Computed values

Compound, System, Functional, Average distance between the defect P atom and 3 neighboring C atoms [Å], Average distance between the defect N atom and 3 neighboring Si atoms [Å], Total spin magnetic moment [μB]
4H-silicon carbide, "nitrogen replacing carbon complexed with phosphorus replacing silicon, 4H host, defect with charge 0 and Cs point-group symmetry", DFT (r2SCAN), 1.804, 1.783, 0